Calculated properties

Q: What does HSE06 ΔSCF on r2SCAN+rVV10 geometries give for a surface Hf atom (bonded to 6 O, and to O of the adsorbate; 3.1 Å below the adsorbate-free surface's top heavy atom; one of 2 alike) beside adsorbed atomic O on non-crystalline HfO$_2$ carrying 6.7 OH per nm² of surface (coverage 0.84 per nm²) (remark: its lab check passed, but had no case like this; one small patch, and a learned potential made the glass; its calibration, in a metal, may not carry over; a bond of the surface opens; less sure for a transition metal in a compound)?
A: The Hf 4f7/2 XPS peak position on a binding-energy scale zeroed at the adsorbate-free surface's vacuum level and calibrated with one measured line is 20.76 eV.